Relaxed structures from a DFT study of Sn on C's site at the 30° Shockley partial in C (Fd-3m)

They can include metastable forms and reference structures, such as a clean host or a free molecule. Learned potentials proposed many of the starting structures, and made any amorphous part.

The defect in the dipole's cell (C575Sn, charge -2), relaxed in r2SCAN:
576
Lattice="13.4648 -12.3769 0.6472 12.7765 12.3769 -0.4994 0 0 10.0687" pbc="T T T"
C 7.864 4.348 -0.153
C 7.865 5.901 -0.166
C 10.815 3.852 -0.052
C 16.619 4.384 -0.079
C 16.613 5.913 -0.085
C 9.339 6.427 -0.092
C 18.058 6.429 -0.127
C 9.357 7.982 -0.063
C 9.4 1.783 -0.025
C 13.767 1.802 0.003
C 10.846 2.311 -0.018
C 15.204 2.324 -0.021
C 15.179 3.862 -0.047
C 12.27 4.367 -0.04
C 12.264 5.907 -0.042
C 13.72 6.42 -0.039
C 13.736 7.959 -0.018
C 10.843 8.485 -0.009
C 15.185 8.47 -0.031
C 15.215 10.01 0.009
C 8.115 -0.293 0.132
C 9.504 0.237 0.072
C 10.916 10.032 0.068
C 12.372 10.545 0.074
C 8.14 -1.855 0.204
C 6.738 -3.944 0.313
C 6.738 -2.457 0.304
C 19.829 -2.241 0.339
C 5.285 -4.432 0.377
C 19.852 -3.832 0.358
C 3.866 -1.861 0.478
C 21.411 -1.759 0.645
C 3.895 -0.281 0.568
C 2.516 0.251 0.634
C 2.635 1.816 0.747
C 25.901 -0.261 0.79
C 24.481 0.271 0.83
C 4.133 2.318 0.806
C 21.522 -0.213 0.895
C 4.161 3.864 0.861
C 21.67 2.389 1.005
C 21.681 3.91 1.015
C 5.644 4.359 0.974
C 7.121 6.446 1.042
C 20.23 1.901 1.116
C 8.609 3.84 1.143
C 18.786 4.41 1.11
C 18.783 5.929 1.107
C 6.031 -0.438 1.204
C 7.184 1.744 1.155
C 15.936 1.817 1.235
C 8.639 2.294 1.188
C 17.365 2.354 1.193
C 13.002 3.855 1.225
C 17.346 3.884 1.167
C 10.073 4.366 1.186
C 14.449 4.372 1.214
C 10.067 5.915 1.183
C 14.443 5.907 1.21
C 11.535 6.424 1.215
C 15.89 6.423 1.189
C 11.552 7.967 1.243
C 15.9 7.953 1.202
C 14.554 -0.253 1.314
C 18.879 -0.199 1.295
C 11.647 0.253 1.325
C 15.986 0.273 1.284
C 11.588 1.796 1.262
C 13.03 2.315 1.253
C 13.019 8.479 1.255
C 13.067 10.024 1.306
C 14.516 10.537 1.298
C 11.759 -10.539 1.402
C 13.213 -10.026 1.397
C 13.24 -8.485 1.433
C 14.7 -7.975 1.445
C 11.776 -4.378 1.444
C 13.216 -3.861 1.427
C 13.171 -2.318 1.39
C 17.56 -2.299 1.437
C 10.277 -1.817 1.411
C 14.6 -1.801 1.373
C 10.22 -0.272 1.355
C 7.348 0.202 1.351
C 10.349 -7.961 1.476
C 10.35 -6.43 1.481
C 14.705 -6.432 1.458
C 11.793 -5.916 1.457
C 16.167 -5.92 1.484
C 16.149 -4.372 1.464
C 8.882 -3.885 1.494
C 17.61 -3.849 1.498
C 8.856 -2.347 1.462
C 19.04 -1.758 1.487
C 20.212 0.428 1.464
C 19.114 -6.451 1.612
C 7.456 -5.939 1.561
C 7.45 -4.419 1.557
C 6.016 -1.911 1.553
C 20.588 -4.36 1.676
C 4.566 -3.918 1.662
C 4.585 -2.394 1.678
C 22.081 -3.863 1.827
C 4.746 0.213 1.798
C 22.111 -2.318 1.92
C 1.798 -0.27 1.877
C 0.38 0.26 1.918
C 23.634 -1.82 1.968
C 23.747 -0.255 2.072
C 22.356 0.271 2.135
C 4.868 1.766 2.06
C 22.389 1.85 2.212
C 6.387 2.248 2.302
C 6.385 3.825 2.284
C 20.957 4.421 2.295
C 7.854 5.925 2.342
C 18.081 1.856 2.443
C 19.499 2.445 2.36
C 19.5 3.933 2.354
C 7.859 4.357 2.357
C 16.62 4.388 2.437
C 16.613 5.916 2.432
C 9.33 6.438 2.423
C 18.06 6.43 2.39
C 18.097 0.298 2.503
C 9.392 1.78 2.494
C 13.768 1.803 2.519
C 10.842 2.308 2.5
C 15.203 2.326 2.494
C 10.813 3.851 2.464
C 15.179 3.863 2.469
C 12.269 4.367 2.476
C 12.263 5.908 2.473
C 13.72 6.421 2.475
C 9.339 7.994 2.46
C 13.736 7.961 2.495
C 10.826 8.49 2.504
C 15.189 8.472 2.482
C 15.227 10.015 2.519
C 13.92 -10.55 2.641
C 15.335 -2.313 2.638
C 12.436 -1.806 2.639
C 16.761 -1.79 2.63
C 12.389 -0.259 2.589
C 16.697 -0.237 2.556
C 9.465 0.239 2.603
C 13.818 0.26 2.565
C 10.875 10.034 2.565
C 12.349 10.546 2.576
C 11.05 -10.017 2.685
C 15.39 -10.035 2.66
C 11.068 -8.479 2.715
C 15.423 -8.493 2.705
C 12.518 -7.969 2.702
C 12.52 -6.43 2.711
C 13.97 -5.918 2.71
C 9.611 -4.39 2.74
C 13.95 -4.376 2.693
C 11.046 -3.867 2.704
C 15.393 -3.86 2.694
C 11.01 -2.326 2.669
C 8.118 -1.837 2.727
C 8.024 -0.302 2.66
C 16.896 -7.989 2.75
C 8.181 -6.441 2.796
C 16.902 -6.438 2.763
C 9.624 -5.921 2.752
C 18.372 -5.924 2.826
C 18.355 -4.362 2.796
C 6.719 -3.901 2.835
C 6.705 -2.356 2.826
C 19.793 -2.259 2.808
C 5.283 -4.422 2.896
C 19.834 -3.825 2.864
C 3.9 -1.86 2.99
C 4 -0.301 3.07
C 2.563 0.247 3.131
C 21.379 -1.777 3.192
C 20.249 0.413 3.18
C 25.882 -0.262 3.309
C 2.646 1.811 3.257
C 4.137 2.31 3.317
C 21.567 -0.236 3.362
C 24.458 0.265 3.352
C 4.162 3.86 3.374
C 20.246 1.891 3.54
C 21.674 2.387 3.501
C 21.683 3.908 3.525
C 5.643 4.36 3.487
C 18.786 4.41 3.636
C 18.783 5.929 3.632
C 7.114 6.457 3.556
C 18.916 -0.203 3.713
C 7.161 1.737 3.68
C 8.632 2.288 3.703
C 17.361 2.357 3.705
C 8.606 3.836 3.654
C 13.003 3.855 3.741
C 17.344 3.885 3.684
C 10.072 4.364 3.699
C 14.449 4.372 3.731
C 10.069 5.915 3.695
C 14.442 5.907 3.727
C 11.536 6.424 3.727
C 15.889 6.421 3.706
C 15.897 7.951 3.72
C 14.547 -0.252 3.834
C 11.651 0.253 3.835
C 15.973 0.274 3.804
C 11.59 1.796 3.778
C 15.932 1.818 3.754
C 13.031 2.315 3.769
C 11.556 7.968 3.753
C 13.021 8.479 3.764
C 13.071 10.023 3.806
C 14.519 10.537 3.801
C 11.75 -10.544 3.919
C 13.207 -10.028 3.915
C 13.215 -3.862 3.945
C 13.168 -2.318 3.904
C 17.494 -2.293 3.89
C 10.28 -1.817 3.924
C 14.593 -1.8 3.884
C 18.939 -1.771 3.885
C 10.227 -0.271 3.863
C 7.271 0.201 3.935
C 13.236 -8.487 3.95
C 10.348 -7.962 3.991
C 14.697 -7.976 3.962
C 10.35 -6.43 3.998
C 14.701 -6.434 3.974
C 11.793 -5.916 3.975
C 16.16 -5.923 3.999
C 11.776 -4.378 3.962
C 16.136 -4.375 3.974
C 8.883 -3.885 4.006
C 17.579 -3.851 3.995
C 8.858 -2.347 3.974
C 19.109 -6.449 4.126
C 7.456 -5.939 4.071
C 7.451 -4.42 4.064
C 20.572 -4.341 4.19
C 4.561 -3.922 4.184
C 4.573 -2.402 4.214
C 5.989 -1.907 4.164
C 22.07 -3.85 4.366
C 1.809 -0.271 4.378
C 4.665 0.219 4.381
C 0.39 0.259 4.419
C 22.116 -2.304 4.494
C 23.632 -1.817 4.485
C 5.974 -0.435 4.527
C 23.705 -0.254 4.601
C 4.847 1.775 4.588
C 22.26 0.291 4.668
C 22.356 1.849 4.728
C 6.379 2.26 4.821
C 6.383 3.826 4.799
C 20.959 4.412 4.81
C 7.866 5.905 4.844
C 18.097 1.85 4.941
C 19.531 2.345 4.871
C 19.52 3.889 4.866
C 7.864 4.35 4.865
C 16.613 5.913 4.95
C 9.341 6.431 4.935
C 18.058 6.429 4.908
C 18.168 0.34 4.98
C 9.401 1.783 5.008
C 13.766 1.802 5.037
C 10.846 2.311 5.015
C 15.203 2.324 5.012
C 10.815 3.853 4.98
C 15.178 3.862 4.987
C 12.269 4.368 4.992
C 16.619 4.384 4.955
C 12.264 5.909 4.989
C 13.719 6.421 4.992
C 9.364 7.988 4.973
C 13.735 7.96 5.011
C 10.851 8.488 5.014
C 15.183 8.47 4.999
C 15.212 10.01 5.037
C 19.503 -2.265 5.113
C 16.736 -1.788 5.129
C 12.384 -0.26 5.109
C 16.721 -0.231 5.054
C 9.505 0.237 5.107
C 13.814 0.259 5.085
C 10.935 10.033 5.07
C 12.379 10.544 5.079
C 13.924 -10.551 5.152
C 11.037 -10.021 5.201
C 15.392 -10.038 5.173
C 11.064 -8.481 5.231
C 15.422 -8.496 5.22
C 12.516 -7.97 5.219
C 12.52 -6.431 5.229
C 13.971 -5.918 5.228
C 13.952 -4.376 5.213
C 11.046 -3.867 5.222
C 15.396 -3.858 5.213
C 11.01 -2.326 5.188
C 15.325 -2.309 5.151
C 8.14 -1.855 5.239
C 12.439 -1.805 5.16
C 8.115 -0.292 5.166
C 16.893 -7.994 5.265
C 8.179 -6.44 5.313
C 16.897 -6.445 5.278
C 9.623 -5.922 5.27
C 18.36 -5.932 5.341
C 9.61 -4.389 5.258
C 18.336 -4.371 5.305
C 6.738 -3.944 5.348
C 19.753 -3.78 5.314
C 6.738 -2.457 5.339
C 5.285 -4.432 5.412
C 3.864 -1.861 5.509
C 3.894 -0.282 5.6
C 2.515 0.251 5.665
C 25.903 -0.262 5.812
C 2.633 1.815 5.78
C 4.132 2.316 5.838
C 21.617 -1.737 5.856
C 24.484 0.271 5.855
C 4.159 3.861 5.894
C 21.565 -0.229 5.965
C 21.669 2.386 6.034
C 21.68 3.908 6.046
C 5.643 4.358 6.004
C 7.144 6.425 6.044
C 20.231 1.89 6.149
C 18.787 4.406 6.144
C 18.784 5.926 6.142
C 18.777 -1.652 6.184
C 6.03 -0.437 6.238
C 18.83 -0.165 6.243
C 7.184 1.746 6.188
C 8.639 2.295 6.219
C 17.368 2.344 6.222
C 8.611 3.842 6.172
C 17.348 3.877 6.2
C 10.075 4.365 6.217
C 14.45 4.371 6.248
C 10.073 5.912 6.213
C 14.443 5.908 6.244
C 11.54 6.424 6.246
C 15.89 6.422 6.223
C 15.899 7.953 6.236
C 14.557 -0.253 6.35
C 15.986 0.272 6.316
C 11.589 1.796 6.297
C 15.938 1.814 6.27
C 13.031 2.315 6.288
C 13.003 3.855 6.259
C 11.566 7.968 6.273
C 13.026 8.479 6.285
C 13.075 10.023 6.332
C 14.518 10.536 6.327
C 11.759 -10.539 6.429
C 13.212 -10.027 6.428
C 13.179 -2.317 6.429
C 17.466 -2.275 6.417
C 10.28 -1.816 6.447
C 14.61 -1.798 6.41
C 10.221 -0.272 6.39
C 7.348 0.203 6.385
C 11.649 0.253 6.361
C 13.24 -8.486 6.466
C 10.349 -7.961 6.509
C 14.698 -7.977 6.479
C 10.35 -6.43 6.515
C 14.704 -6.433 6.492
C 11.795 -5.915 6.492
C 16.162 -5.925 6.518
C 11.779 -4.377 6.48
C 16.148 -4.373 6.5
C 8.883 -3.885 6.529
C 13.22 -3.86 6.465
C 17.6 -3.846 6.522
C 8.857 -2.347 6.497
C 20.214 0.401 6.474
C 19.113 -6.456 6.637
C 7.456 -5.94 6.595
C 7.45 -4.42 6.591
C 6.014 -1.91 6.587
C 20.623 -4.409 6.709
C 4.564 -3.918 6.696
C 4.582 -2.394 6.712
C 4.745 0.213 6.832
C 22.155 -3.863 6.883
C 1.8 -0.271 6.909
C 0.384 0.259 6.949
C 22.378 -2.279 6.993
C 23.78 -1.822 7.013
C 23.792 -0.242 7.107
C 4.868 1.766 7.094
C 22.404 0.321 7.165
C 22.407 1.871 7.241
C 6.387 2.249 7.336
C 6.387 3.824 7.317
C 20.958 4.42 7.329
C 19.505 2.438 7.394
C 19.503 3.928 7.388
C 7.865 4.353 7.39
C 7.871 5.912 7.377
C 18.06 6.428 7.425
C 18.106 0.293 7.534
C 9.392 1.782 7.529
C 18.089 1.847 7.483
C 10.843 2.308 7.534
C 15.208 2.322 7.531
C 10.814 3.851 7.498
C 15.181 3.86 7.504
C 12.27 4.367 7.511
C 16.622 4.382 7.473
C 12.266 5.908 7.508
C 16.615 5.913 7.467
C 9.348 6.427 7.46
C 13.721 6.421 7.511
C 9.383 7.979 7.495
C 13.739 7.962 7.531
C 10.864 8.486 7.547
C 15.189 8.472 7.518
Sn 20.037 -2.164 7.564
C 12.393 -0.26 7.626
C 16.708 -0.236 7.598
C 9.465 0.24 7.638
C 13.824 0.259 7.603
C 13.771 1.802 7.555
C 10.957 10.033 7.622
C 15.226 10.015 7.555
C 12.388 10.543 7.63
C 13.92 -10.551 7.674
C 11.06 -10.005 7.717
C 15.388 -10.038 7.693
C 11.075 -8.472 7.748
C 15.421 -8.498 7.739
C 12.522 -7.964 7.736
C 12.525 -6.427 7.746
C 13.975 -5.915 7.746
C 13.959 -4.373 7.733
C 11.048 -3.867 7.739
C 15.409 -3.856 7.739
C 11.014 -2.326 7.706
C 15.357 -2.31 7.699
C 12.444 -1.805 7.678
C 16.789 -1.779 7.685
C 8.023 -0.301 7.694
C 16.891 -7.997 7.784
C 16.897 -6.455 7.797
C 8.182 -6.441 7.83
C 9.625 -5.921 7.787
C 9.613 -4.39 7.775
C 18.368 -4.412 7.844
C 8.117 -1.837 7.761
C 18.355 -5.953 7.859
C 5.282 -4.423 7.93
C 19.864 -4.088 7.941
C 6.718 -3.902 7.869
C 6.704 -2.356 7.86
C 3.899 -1.86 8.025
C 4 -0.301 8.105
C 2.563 0.246 8.167
C 20.287 0.414 8.229
C 21.794 -1.677 8.286
C 2.645 1.81 8.292
C 25.9 -0.26 8.351
C 21.683 -0.172 8.405
C 24.483 0.274 8.39
C 4.137 2.308 8.352
C 4.163 3.857 8.409
C 21.685 2.398 8.537
C 5.645 4.353 8.525
C 20.259 1.893 8.576
C 21.687 3.914 8.56
C 7.141 6.417 8.617
C 7.161 1.738 8.715
C 8.632 2.288 8.74
C 17.369 2.344 8.75
C 8.607 3.837 8.694
C 17.348 3.878 8.723
C 10.074 4.362 8.737
C 18.788 4.408 8.67
C 10.073 5.909 8.734
C 18.784 5.927 8.666
C 15.889 6.421 8.741
C 18.932 -0.19 8.814
C 15.987 0.27 8.848
C 11.59 1.796 8.812
C 15.939 1.814 8.794
C 13.032 2.315 8.804
C 13.003 3.855 8.776
C 14.45 4.371 8.765
C 14.443 5.907 8.762
C 11.541 6.421 8.767
C 11.567 7.964 8.796
C 15.898 7.951 8.755
C 13.029 8.477 8.808
C 14.525 10.536 8.848
C 13.179 -2.317 8.947
C 14.614 -1.8 8.935
C 10.228 -0.27 8.897
C 14.558 -0.254 8.876
C 11.652 0.253 8.869
C 13.083 10.022 8.86
C 11.76 -10.536 8.956
C 13.213 -10.024 8.95
C 13.241 -8.483 8.986
C 10.353 -7.957 9.025
C 14.7 -7.974 8.998
C 10.352 -6.428 9.032
C 14.707 -6.43 9.011
C 11.796 -5.914 9.01
C 16.169 -5.921 9.036
C 11.779 -4.377 8.997
C 16.159 -4.37 9.019
C 8.883 -3.885 9.04
C 13.221 -3.86 8.982
C 8.858 -2.347 9.007
C 17.572 -2.286 9.016
C 10.28 -1.817 8.958
C 7.27 0.201 8.969
C 7.456 -5.94 9.105
C 7.451 -4.42 9.098
C 17.627 -3.851 9.055
C 19.117 -6.464 9.167
C 20.605 -4.414 9.247
C 4.561 -3.922 9.219
C 4.572 -2.402 9.249
C 5.989 -1.907 9.198
C 18.963 -1.684 9.164
C 22.114 -3.867 9.384
C 1.812 -0.271 9.419
C 4.665 0.219 9.417
C 22.239 -2.298 9.512
C 0.395 0.26 9.46
C 23.701 -1.82 9.565
C 5.974 -0.435 9.561
C 4.847 1.774 9.624
C 23.735 -0.242 9.651
C 22.297 0.33 9.705
C 22.372 1.869 9.772
C 6.383 3.824 9.839
C 20.961 4.413 9.846
C 6.379 2.258 9.858
C 19.535 2.349 9.91
C 19.521 3.892 9.901
C 18.105 1.847 10.005
C 12.384 -0.26 10.143
C 16.745 -0.238 10.108
C 13.816 0.259 10.12
C 18.19 0.326 10.065
C 13.926 -10.549 10.19
C 11.047 -10.011 10.24
C 15.394 -10.036 10.21
C 13.958 -4.374 10.248
C 11.009 -2.326 10.221
C 15.354 -2.311 10.214
C 12.437 -1.806 10.193
C 16.793 -1.79 10.212
C 11.069 -8.476 10.267
C 15.426 -8.493 10.255
C 12.519 -7.967 10.254
C 16.899 -7.991 10.301
C 8.18 -6.439 10.348
C 12.523 -6.428 10.264
C 16.906 -6.438 10.315
C 9.623 -5.921 10.304
C 13.974 -5.916 10.263
C 9.609 -4.389 10.291
C 11.045 -3.867 10.256
C 15.408 -3.857 10.254
C 18.379 -5.927 10.381
C 18.371 -4.361 10.356
